Simulation summary

With DFT-r2SCAN, we obtain for LiZr$_{2}$Ge$_{2}$ [No. 127] a magnetic moment of 0.00 μB/atom. Calculations on O3-NaVS$_{2}$ with r²SCAN+rVV10 (remark: the magnetic order is undecided) yield a magnetic moment of 0.50 μB/atom.